Sc6As2PSe3 (space group C2/m) / DFT (PBEsol) (remark: without LO-TO splitting) / top optical phonon: 317 cm-1
In$_2$N$_4$ScY (space group P2/m, No. 10) / DFT (PBEsol) / energy of formation: -0.90 eV/atom